Computed values

clean rutile SnO<sub>2</sub>(110), ordered monolayer of the alcohol C18H38O (R-OH → RO* + H*, R = octadecyl, H* on a surface anion), surface density 3.11 molecules per nm², 2 in each cell
functional: rev-vdW-DF2
remark: this kind of calculation missed its lab check; sensitive to the slab's thickness
d<sub>SAM</sub> (top uncoated-surface atom to top adsorbate atom, excl. H): 12.8 angstrom

clean Ni(111), ordered monolayer of the phosphonic acid C2H7O3P (R-PO(OH)2 → RPO3H* + ½ H2, R = ethyl), surface density 3.21 molecules per nm², 1 in each cell
functional: rev-vdW-DF2
remark: this kind of calculation missed its lab check
d<sub>SAM</sub> (top uncoated-surface atom to top adsorbate atom, excl. H): 4.4 angstrom

clean monoclinic HfO<sub>2</sub>(001), ordered monolayer of the phosphonic acid C11H23O3P (R-PO(OH)2 → RPO3H* + H*, R = undec-10-enyl, H* on a surface anion), surface density 3.79 molecules per nm², 1 in each cell
functional: rev-vdW-DF2
remark: this kind of calculation missed its lab check; includes a rearrangement of the surface
d<sub>SAM</sub> (top uncoated-surface atom to top adsorbate atom, excl. H): 10.9 angstrom